Q: What does r2SCAN+rVV10 give for monoclinic NiFeAl2S5 (Cm) (remark: the magnetic order is undecided)?
A: The maximum local moment m_max is 3.60 μ_B, the magnetization is 0.02 T, the magnitude of the spin polarisation of the Fermi-level density of states is 38 % and the magnetic energy difference ΔE = E_other − EFM (lowest-energy other order) is -22 meV per magnetic atom.

Q: What does r2SCAN+DMFT on the frontier bands at 600 K give for K2NbSe3 (C2/m) (bands: r2scan, kelvin: 600)?
A: The instantaneous on-site magnetic moment along a single axis from dynamical mean-field theory applied to the frontier bands is 1 μ_B.

Q: What does r2SCAN+U give for monoclinic MnScF6 (C2/c)?
A: The V/N is 13.7 Å³/atom.

Task: estimate the r²SCAN result for Zr12O11 (Pmm2) (no spin).
Answer: theoretical Eg 0.00 eV

Q: What does r2SCAN+rVV10 give for the (102) face of orthorhombic K5NaHg3PbSn2 (Ama2)?
A: The γ_surf is 0.41 J/m2.

Task: estimate the r2SCAN+U+rVV10 result for Ni10O9(OH)2 (P-3m1).
Answer: E_f -1.21 eV/atom

Q: What does r²SCAN give for tetragonal TmFePd6 (P4/mmm) (remark: 4f moments left out; the magnetic order is undecided)?
A: The maximum local moment m_max is 3.57 μ_B, the magnetization is 0.41 T, the magnitude of the spin polarisation of the Fermi-level density of states is 22 % and the magnetic energy difference ΔE = E_other − EFM (lowest-energy other order) is 0.0 meV per magnetic atom.

Task: estimate the r²SCAN result for FeBe4Si (F-43m).
Answer: V/N 8.2 Å³/atom

Q: What does r²SCAN give for tetragonal Ba2PdTeO6 (I4/m)?
A: The net magnetization is 0.00 μB per atom.

Task: estimate the r2SCAN+rVV10 result for BiSbSe3 (P21/m).
Answer: bulk elastic modulus 24 GPa

Q: What does HSE give for tetragonal Y2BeO4 (I4/mmm)?
A: The theoretical lowest direct bandgap is 4.48 eV.

Q: What does the RPA on the bulk modulus (on r2SCAN's orbitals) give for orthorhombic BeSiN2 (Pna21)?
A: The RPA bulk modulus is 237 GPa.

Q: What does r²SCAN give for monoclinic K2SnTe3 (C2/m)?
A: The E_f is -0.75 eV/atom.

Task: estimate the r²SCAN result for the (012) face of orthorhombic WNiBe (Pnma) (spin-unpolarized).
Answer: γ_surf 3.44 J/m2

Q: What does HSE give for monoclinic Nb2MoO6 (P21/m)?
A: The V/N is 11.1 Å³/atom.

Task: estimate the r2SCAN+rVV10 result for cubic ZnNb2Te4 (F-43m).
Answer: E_f -0.39 eV/atom

Q: What does r2SCAN+U give for MgMoO3 (Cc)?
A: The maximum local moment m_max is 1.08 μ_B, the magnetization is 0.00 T and the magnetic energy difference ΔE = E_other − EFM (lowest-energy other order) is -3 meV per magnetic atom.

Task: estimate the r²SCAN result for tetragonal Cu5RuO4 (P4/mmm) (remark: the magnetic order is undecided).
Answer: maximum local moment m_max 0.35 μ_B, magnetization 0.00 T, magnitude of the spin polarisation of the Fermi-level density of states 0.00 % and magnetic energy difference ΔE = E_other − EFM (lowest-energy other order) -1 meV per magnetic atom

Q: What does r2SCAN+rVV10 give for trigonal FeSc2TaS6 (P-31m)?
A: The E_f is -1.47 eV/atom.

Q: What does G0W0@r2SCAN give for monoclinic C15H7N5Se (P21)?
A: The theoretical smallest vertical QP gap minus fundamental QP gap (G₀W₀ without e–h interaction) is 0.02 eV.

Task: estimate the HSE result for triclinic MgSO3·5H2O (P1).
Answer: theoretical Eg 6.54 eV

Task: estimate the r²SCAN result for the (102) surface of Mn2Ga3 (P4/mmm).
Answer: γ_surf 1.08 J/m2

Task: estimate the the RPA on formation and cohesion (on r2SCAN's orbitals) result for orthorhombic Ti2NiB3 (Pmmm).
Answer: E_coh (RPA) 5.91 eV/atom

Q: What does r2SCAN+rVV10 give for Bi2GeSe5 (Cmc21)?
A: The E_f is -0.22 eV/atom.